Simulation summary

Calculations on interstitial Ar in WC in P-6m2 (most stable site, Ar takes a site of C and pushes that atom out, Ar next to 6 W and 9 C, host C displaced off the lattice sites) with r²SCAN yield an energy quantum of the softest of the three localised argon vibrations with the host held fixed of 41 meV, a second-lowest of the three local vibrational mode energies of Ar (host atoms fixed) of 43 meV and a ħω_max of the three Ar modes (fixed host) of 45 meV.

Calculations on interstitial argon (Ar_i) diffusion in TaN in No. 187 (equilibrium configuration Ar replacing N (host N ejected), highest transition state on the [001] path, Ar with 3 N and 6 Ta nearest neighbours) with r²SCAN yield an energy ħω of the lower of the two Ar modes transverse to the diffusion path (frozen lattice) of 63 meV and a higher vibrational energy ħω of Ar perpendicular to the migration path (host atoms fixed) of 63 meV.